Within PBEsol, Sr2MnZnO2Se2 [Cm, No. 8] (remark: doubtful) is found to have an electron effective mass m* of 0.21 m0.
AsCrF6 [R-3, No. 148] was studied in PBEsol (remark: doubtful), where its electron effective mass m* equals 0.97 m0.